r²SCAN predicts that wurtzite GaN in P63mc has a highest zone-centre vibration of the computed cell of 697.9 cm⁻¹.

r²SCAN predicts that Ag2Au2SeS in Pm has a highest zone-centre vibration of the computed cell of 315.1 cm⁻¹.

r²SCAN gives ordered Al$_{0.125}$Ga$_{0.875}$N in P3m1, No. 156 a highest zone-centre vibration of the computed cell of 718.8 cm⁻¹ and an energy of mixing from AlN and GaN in the P63mc structure of 1.770 meV/atom.

GGA-PBEsol gives CdMnTe$_{2}$ in P$\bar{4}$m2, No. 115 a highest zone-centre vibration of the computed cell of 191.1 cm⁻¹, a largest spin moment on one atom of 4.359 μB and an energy of mixing from CdTe and MnTe in the F-43m structure of -20.80 meV/atom.

r²SCAN gives I$_{5}$LaSr in C2/c, No. 15 a highest zone-centre vibration of the computed cell of 138.8 cm⁻¹.

MACE-MPA-0 (machine-learned potential) predicts that CoMg$_{2}$O$_{3}$ in P$\bar{3}$m1, No. 164 has a highest zone-centre vibration of the computed cell of 541.2 cm⁻¹.

r2SCAN+D4 gives KRbBr2F2 in I4mm, #107 a highest zone-centre vibration of the computed cell of 298.7 cm⁻¹.

PET-OMAD-S (machine-learned potential) gives Hg$_{3}$S$_{2}$SeTeZn in Cm, No. 8 a highest zone-centre vibration of the computed cell of 274.3 cm⁻¹ and an energy of mixing from Hg3ZnS3Te and Hg3ZnSe3Te in the R3m structure of 1.627 meV/atom.

MACE-MPA-0 (machine-learned potential) predicts that ordered BaS$_{0.75}$Te$_{0.25}$ in Pmmm, No. 47 has a highest zone-centre vibration of the computed cell of 195.1 cm⁻¹.

MACE-MPA-0 (machine-learned potential) predicts that Rb5Li3O4 in P-43m has a highest zone-centre vibration of the computed cell of 348.4 cm⁻¹.

SevenNet-l3i5 (machine-learned potential) predicts that BaHfRhP2 in F222 has a highest zone-centre vibration of the computed cell of 328.8 cm⁻¹.

GGA-PBEsol gives Ag$_{2}$AuNaS$_{2}$ in C2/m, No. 12 (remark: doubtful: it relaxed to a cell whose proportions differ from the given one's by over 8%) a highest zone-centre vibration of the computed cell of 356.4 cm⁻¹.

GGA-PBEsol gives ordered Si$_{0.5}$Sn$_{0.5}$ in C2/c, No. 15 a highest zone-centre vibration of the computed cell of 472.7 cm⁻¹.

optB88-vdW predicts that As$_{2}$Au$_{3}$Cu$_{3}$ in Fmmm, No. 69 has a highest zone-centre vibration of the computed cell of 336.2 cm⁻¹.

optPBE-vdW predicts that ordered TlI$_{0.5}$Cl$_{0.5}$ in Pm, No. 6 has a highest zone-centre vibration of the computed cell of 121.7 cm⁻¹ and an energy of mixing from TlI and TlCl in the Cmcm structure of 34.26 meV/atom.

r²SCAN gives FeRbS$_{2}$ in C2/c, No. 15 (in the unit cell of RbFeSe$_{2}$) a highest zone-centre vibration of the computed cell of 372.5 cm⁻¹ and a largest spin moment on one atom of 3.471 μB.

r²SCAN predicts that K3BiF6 in R3 has a highest zone-centre vibration of the computed cell of 429.1 cm⁻¹.

PET-OMat-S+D3(BJ) (machine-learned potential) predicts that SnPtS3Te in Pm (remark: doubtful: it relaxed to a cell whose proportions differ from the given one's by over 8%) has a highest zone-centre vibration of the computed cell of 318.1 cm⁻¹.

MACE-MPA-0 (machine-learned potential) gives ordered Hf$_{0.5}$Ti$_{0.5}$Te$_{2}$ in I$\bar{4}$m2, No. 119 a highest zone-centre vibration of the computed cell of 144.3 cm⁻¹.

PET-OMAD-S (machine-learned potential) predicts that Ga5Al3As8 in Amm2 has a highest zone-centre vibration of the computed cell of 358.1 cm⁻¹.

GGA-PBEsol predicts that SiGeO4 in P1 has a highest zone-centre vibration of the computed cell of 1086 cm⁻¹ and an energy of mixing from SiO2 and GeO2 in the C2/c structure of 12.34 meV/atom.

DFT-LDA gives aluminum monoxide in I4/mmm, No. 139 a highest zone-centre vibration of the computed cell of 727.4 cm⁻¹.

MACE-MPA-0+D3(BJ) (machine-learned potential) gives Ba2La4S5O3 in Cm a highest zone-centre vibration of the computed cell of 379.4 cm⁻¹.

PET-OMat-S (machine-learned potential) gives eta-manganese(II) nitride (under biaxial strain of -1.5% in the (001) plane) a highest zone-centre vibration of the computed cell of 552.1 cm⁻¹, an energy relative to the unstrained cell of 4.994 meV/atom and a mean in-plane stress, positive in tension of -6.018 GPa.

HSE predicts that As$_{4}$CdO$_{14}$Zn$_{3}$ in P1, No. 1 has a highest zone-centre vibration of the computed cell of 976.7 cm⁻¹.

r²SCAN gives ordered InP$_{0.5}$Sb$_{0.5}$ in Cm, No. 8 a highest zone-centre vibration of the computed cell of 311.0 cm⁻¹.

PET-OMAD-S (machine-learned potential) gives LaVO4 in I41/a a highest zone-centre vibration of the computed cell of 803.5 cm⁻¹.

HSE gives BeHgS$_{2}$Se$_{2}$Zn$_{2}$ in P2, No. 3 a highest zone-centre vibration of the computed cell of 467.7 cm⁻¹ and an energy of mixing from HgZn3S2Se2 and HgBe3S2Se2 in the Cmm2 structure of 1.358 meV/atom.

PET-OMat-S (machine-learned potential) predicts that Ba$_{6}$CoGe$_{3}$Ni$_{2}$ in Cm, No. 8 has a highest zone-centre vibration of the computed cell of 185.7 cm⁻¹ and an energy of mixing from Ba2NiGe and Ba2CoGe in the R3m structure of 0.209 meV/atom.

DFT-LDA gives bcc vanadium a highest zone-centre vibration of the computed cell of 272.2 cm⁻¹, a Poisson's ratio (Hill average) of 0.438, a longitudinal speed of sound in a polycrystal of 6.037 km/s, a transverse speed of sound in a polycrystal of 2.009 km/s and an elastic Debye temperature of 293.0 K. In experiments on V (Im-3m), the Poisson's ratio is 0.365 (isotropic mean value), the longitudinal speed of sound is 6000 m/s, or 6 km/s (bcc), the transverse speed of sound is 2780 m/s (bcc) and the Debye temperature is 382 K (bcc, calorimetric, purity above 99.99%, low-temperature specific heat).

GGA-PBEsol predicts that InMg$_{3}$Pt$_{2}$ in Pn$\bar{3}$m, No. 224 has a highest zone-centre vibration of the computed cell of 282.4 cm⁻¹.

r²SCAN gives ordered Mg$_{0.4}$Cd$_{0.6}$O in Imm2, No. 44 a highest zone-centre vibration of the computed cell of 575.9 cm⁻¹.